ordered InP₀.₈As₀.₂ (#82)
functional: DFT (PBEsol)
electron effective mass m*: 0.03 m_0

TiIrRhCd (#216)
functional: DFT (PBEsol)
bulk elastic modulus: 214 GPa

BaNiZn (P-6m2)
functional: PET-OMat-S (machine-learned potential)
formation energy: -0.1 eV atom⁻¹

In₃Ga₃NPSb₄ (#25)
functional: DFT (PBEsol)
N(E) within ~0.4 eV of E_F: 0.141 states/eV per atom
maximum zone-centre phonon frequency ω_max of the modelled cell: 502.0 1/cm

YHfTiIr₂ (#22)
functional: rMS-RPBEl
mean atomic volume: 20 Å³/atom

MgC₂ (#136), +0.8% biaxial strain in the (110) plane
functional: sX-LDA
calculated smallest direct gap: 3.565 eV

Ca₂LaTaO₆ (#148), at 10 GPa
functional: hybrid DFT (HSE06)
calculated bandgap energy: 5.4 eV

Fr₂K₂OI₂ (#139)
functional: DFT (PBEsol)
bulk elastic modulus: 12 GPa

LiB (#194), on the lattice of IrB
functional: HSEsol
remark: without LO-TO splitting
ω_max(Γ): 618 1/cm

CsTlBa2Br6 (R3)
functional: DFT (PBEsol)
calculated smallest direct gap: 4.328 eV

In₂GaP₃ (#156), -2.25% biaxial strain in the (0001) plane, other dimensions held
functional: GW (G0W0@PBE)
calculated bandgap energy: 1.3 eV

ZrNb₅N₆ (#155)
functional: DFT (PBEsol)
N(E) within ~0.4 eV of E_F: 0.304 states/eV per atom

ScSe₂ (#12)
functional: BEEF-vdW
calculated bandgap energy: 0.0 eV

BaPt₃Ag₂ (#191)
functional: DFT (LDA)
remark: without LO-TO splitting
ω_max(Γ): 225 1/cm

AlScIn2N4 (Cmmm)
functional: DFT (LDA)
mean atomic volume: 11 Å³/atom

ordered In₀.₅Ga₀.₅Se₀.₅S₀.₅ (#6)
functional: DFT (PBEsol)
electron effective mass m*: 0.34 m_0